Calculated properties

magnesium germanium nitride (MgGeN2) (space group No. 160), (0001) biaxial strain, ε = +1.5% by DFT (PBEsol) (remark: doubtful) => distance from germanium to the closest atom in its first coordination shell 1.764 Å, maximum distance from Ge to its first-shell neighbors 1.764 Å